DFT results

DFT (PBE) gives hexagonal NdSeCl (P-62m) a V/N of 24.4 Å³/atom.